DFT results

* orthorhombic C5H7BrO2 [P212121, no. 19]: r2SCAN+rVV10 elastic constant C44 8.9 GPa, elastic constant C55 3.7 GPa, elastic constant C66 8.3 GPa
* orthorhombic Pt2La3Si3 [Cmcm, no. 63]: r2SCAN meta-GGA elastic constant C11 168 GPa, elastic constant C12 64.4 GPa, elastic constant C13 61.4 GPa, elastic constant C22 135 GPa, elastic constant C23 56.9 GPa, elastic constant C33 136 GPa
* K4HgP2 [R-3m]: r2SCAN+rVV10 elastic constant C11 33.6 GPa, elastic constant C12 11.8 GPa, elastic constant C13 9.2 GPa, elastic constant C33 47.2 GPa, elastic constant C44 5.8 GPa, elastic constant C14 -1.5 GPa
* trigonal tricopper phosphide (Cu3P) [P-3m1, no. 164]: r2SCAN meta-GGA (remark: elastically unstable) elastic constant C11 169 GPa, elastic constant C12 154 GPa, elastic constant C13 78.1 GPa, elastic constant C33 173 GPa, elastic constant C44 19.8 GPa, elastic constant C14 15.6 GPa
* ZrCu9In2 [R-3m]: r2SCAN meta-GGA elastic constant C11 203 GPa, elastic constant C12 106 GPa, elastic constant C13 99.9 GPa, elastic constant C33 201 GPa, elastic constant C44 43.6 GPa, elastic constant C14 10.3 GPa
* orthorhombic Mo3V2Nb3 [Immm, no. 71]: r2SCAN meta-GGA elastic constant C44 107 GPa, elastic constant C55 65.1 GPa, elastic constant C66 44.3 GPa
* monoclinic Hf2Sc2N3 [C2/m, no. 12]: r2SCAN meta-GGA elastic constant C46 -5.4 GPa
* monoclinic ZnAgBa2N [P21/m, no. 11]: r2SCAN+rVV10 elastic constant C11 36.7 GPa, elastic constant C12 28.4 GPa, elastic constant C13 21.7 GPa, elastic constant C22 59.2 GPa, elastic constant C23 27.1 GPa, elastic constant C33 38.6 GPa
* YbMgSn [P-62m]: r2SCAN meta-GGA elastic constant C11 91.8 GPa, elastic constant C12 21.0 GPa, elastic constant C13 29.8 GPa, elastic constant C33 93.4 GPa, elastic constant C44 44.3 GPa
* tetragonal Ir4KO8 [I4/m, no. 87]: r2SCAN meta-GGA elastic constant C16 -19.5 GPa
* monoclinic InPt2Mg3Ca2 [Cm, no. 8]: r2SCAN meta-GGA elastic constant C44 43.6 GPa, elastic constant C55 25.3 GPa, elastic constant C66 31.2 GPa, elastic constant C15 -1.2 GPa, elastic constant C25 2.2 GPa, elastic constant C35 2.2 GPa
* Y6Bi3SbAs2 [C2/m]: r2SCAN+rVV10 elastic constant C44 68.7 GPa, elastic constant C55 36.3 GPa, elastic constant C66 33.0 GPa, elastic constant C15 16.4 GPa, elastic constant C25 -9.4 GPa, elastic constant C35 -8.0 GPa
* trigonal Al2La6SiS14 [P3, no. 143]: r2SCAN meta-GGA elastic constant C11 112 GPa, elastic constant C12 40.3 GPa, elastic constant C13 45.2 GPa, elastic constant C33 80.7 GPa, elastic constant C44 34.4 GPa, elastic constant C14 2.2 GPa
* Zr2Ga [I4/mcm]: r2SCAN meta-GGA elastic constant C11 163 GPa, elastic constant C12 83.1 GPa, elastic constant C13 84.2 GPa, elastic constant C33 183 GPa, elastic constant C44 84.9 GPa, elastic constant C66 50.6 GPa
* Y2TaRh4Ge3 [P-4m2]: r2SCAN meta-GGA elastic constant C11 201 GPa, elastic constant C12 134 GPa, elastic constant C13 137 GPa, elastic constant C33 208 GPa, elastic constant C44 36.8 GPa, elastic constant C66 77.1 GPa
* tetragonal Ir4Rh2RuFe [P4/mmm, no. 123]: r2SCAN meta-GGA elastic constant C11 486 GPa, elastic constant C12 237 GPa, elastic constant C13 220 GPa, elastic constant C33 473 GPa, elastic constant C44 218 GPa, elastic constant C66 232 GPa